compound  symmetry  theory  remark  ΔH_mix relative to HfB₂ (P6/mmm) and HfAl₂ (P6/mmm) [meV per atom]
rhombohedral Hf₃Al₂B₄  R32  OFR2  doubtful: the cell and its end members may not have kept one structure  279.0